* KHBr₂ [P6₃/mmc, no. 194]: PET-OMat-S+D3(BJ) (machine-learned potential) formation energy per atom -1.2 eV atom⁻¹
* ZnRhPtSc [I4̄m2, no. 119]: WC (remark: doubtful: it includes the strain energy of another functional's geometry) formation energy per atom -0.9 eV atom⁻¹
* AlGa₃BP₅ [R3m, no. 160]: TM (remark: doubtful: it includes the strain energy of another functional's geometry) formation energy per atom -0.2 eV atom⁻¹
* Ga₂Ag₂TeS₃ [C2, no. 5]: MACE-MPA-0 (machine-learned potential) formation energy per atom -0.4 eV atom⁻¹
* AlPdTiLi [F4̄3m, no. 216]: WC formation energy per atom -0.6 eV atom⁻¹
* ZrZnO₃ [Pnma, no. 62]: DFT-r2SCAN formation energy per atom -2.8 eV atom⁻¹
* CaAu3Si [I4mm]: r2SCAN+SOC formation energy per atom -0.6 eV atom⁻¹
* HfIr7 [Fm-3m]: DFT-HSE06 (remark: doubtful: it includes the strain energy of another functional's geometry) formation energy per atom -0.4 eV atom⁻¹
* Mo₃VZr₂N₆ [P312, no. 149]: r2SCAN+SOC formation energy per atom -0.9 eV atom⁻¹
* Bi₂Sr₃BaO [Immm, no. 71]: r2SCAN+rVV10 formation energy per atom -1.7 eV atom⁻¹
* RbYIn2I6 [R3]: SevenNet-0 (machine-learned potential) formation energy per atom -1.2 eV atom⁻¹
* In₂B₂P₃Sb [R3m, no. 160]: DFT-PBEsol formation energy per atom 0.1 eV atom⁻¹
* AlInPAs [P4̄m2, no. 115]: DFT-r2SCAN formation energy per atom -0.5 eV atom⁻¹
* ZrY₃N₄ [Cmmm, no. 65]: r2SCAN+rVV10 (remark: doubtful: it includes the strain energy of another functional's geometry) formation energy per atom -2.1 eV atom⁻¹
* In₂Al₃AsBi₄ [R3m, no. 160]: DFT (LDA) (remark: doubtful: it includes the strain energy of another functional's geometry) formation energy per atom 0.1 eV atom⁻¹
* InY₅ [P4/mmm, no. 123]: vdW-DF2 formation energy per atom -0.1 eV atom⁻¹
* MgSnPBi [I212121]: DFT-PBEsol formation energy per atom -0.1 eV atom⁻¹
* Cd₅La [P6/mmm, no. 191]: DFT-r2SCAN formation energy per atom -0.3 eV atom⁻¹
* In5P3AsSb [R3m]: PET-MAD-S 1.6 (machine-learned potential) formation energy per atom -0.3 eV atom⁻¹
* ZnCd₂Mg₂Te₅ [R3m, no. 160]: DFT (LDA) (remark: doubtful: it includes the strain energy of another functional's geometry) formation energy per atom -0.5 eV atom⁻¹
* Cu3In4 [Cmmm]: OFR2 (remark: doubtful: it includes the strain energy of another functional's geometry) formation energy per atom 0.1 eV atom⁻¹
* GaIn₃ [I4/mmm, no. 139]: optB88-vdW formation energy per atom 0.0 eV atom⁻¹
* Co₂TaAs₂ [P3̄m1, no. 164]: DFT-HSE06 formation energy per atom -0.1 eV atom⁻¹
* HfTiAl6 [P4/mmm]: SCAN (remark: doubtful: it includes the strain energy of another functional's geometry) formation energy per atom -0.4 eV atom⁻¹